HISS gives HfMoO4 (I41/amd) a calculated band gap of 4.22 eV.
HISS+SOC gives a Mg2ZrO4(010) slab (C2/m) (slab thickness = 5.0 Å) a calculated band gap of 2.84 eV.
DFT-LDA gives AlPSiS (P3m1) a calculated band gap of 0.69 eV.
r²SCAN+SOC predicts that a Ca2GaAl2(010) slab (C2/m) (slab thickness = 8.9 Å) has a calculated band gap of 0.00 eV.
HSE predicts that a CsMgTlTe2(010) slab (C2/m) (slab thickness = 4.7 Å) has a calculated band gap of 2.84 eV.
HSE predicts that Pt3Sn (P6_3/mmc) has a calculated band gap of 0.00 eV.
vdW-DF-cx gives CaIrGaAl (C2/m) a calculated band gap of 0.00 eV.
DFT-LDA gives a Sr5CaO6(010) slab (C2/m) (slab thickness = 16.1 Å) a calculated band gap of 1.92 eV.
DFT-LDA predicts that a LaZn2GaGe(010) slab (Imm2) (slab thickness = 8.6 Å) has a calculated band gap of 0.00 eV.
HSE predicts that a ZrTaCoSi2(100) slab (I-4m2) (slab thickness = 7.5 Å) has a calculated band gap of 0.00 eV.
HSEsol+SOC predicts that Sc5Bi (Cmmm) has a calculated band gap of 0.00 eV.
HSE gives a Tl2Cu2SnSe4(110) slab (Fmm2) (slab thickness = 12.0 Å) a calculated band gap of 1.36 eV.